Simulation summary

formula & case & functional & remark & result \\
\hline
Gd,Ga-codoped polar orthorhombic (Pca2_1) ZrO2 with Gd on 3.12% and Ga on 3.12% of the cation sites and compensating vacancies on 1.56% of the O sites & 0 GPa, Zr30GdGaO63 quasirandom supercell, single configuration & r²SCAN+rVV10 & not checked against measurements & lattice constant a 5.264 Å; lattice constant b 5.072 Å; lattice constant c 5.098 Å \\
HfCp2Cl2 adsorbed on W(110), with half a layer of O in threefold hollows (2×1) & associative (non-dissociative) adsorption at 0.88 nm⁻² & r²SCAN+rVV10 & - & shortest bond from adsorbate Cl to surface W 2.62 Å; shortest bond from adsorbate Hf to surface O 2.19 Å; largest change in Hf-Cl bond length on adsorption 0.341 Å; largest change in Hf-C bond length on adsorption 0.056 Å \\
S substituting for Ni at the coincidence interface of NiAl(110) with Si-terminated 3C-SiC(111) & substituting for Ni 0.6 Å from the interface plane, one solute atom per 1.16 nm², matched at 10:14 surface cells, rotated by 10.9°, SiC strained by 1.4% and -0.6% & r2SCAN & not checked against measurements; an idealized interface, with no sites tried inside the SiC; the solute relaxes over 1 Å off that site & segregation energy from a substitutional site in bulk NiAl (negative if bound) -1.85 eV \\
non-crystalline SiO2 with 4.1 surface OH groups per square nanometer & reaction Ru(tmm)(CO)3 → Ru(tmm)(CO)2* + CO (Ru(tmm)(CO)3 = tricarbonyl(trimethylenemethane)ruthenium) at a full inhibitor layer of 2,2,6,6-tetramethyl-3,5-heptanedione (enol) (bound by Hthd + OH* → C11H19O2* + H2O; 1.4 per nm²), less one molecule per cell,, at a gas pressure of 10 Pa, in a 1.45 nm² simulation cell & transition-state theory on ωB97M-V//r²SCAN+rVV10 & not checked against measurements; from a constrained structure, not a true saddle; one patch of a glass that a learned potential made; the constraint may raise the top; the slab has a lower form; with estimated vibrations & log10 of the rate constant of the reaction from the adsorbed state in s⁻¹ (250 °C) -9.2 \\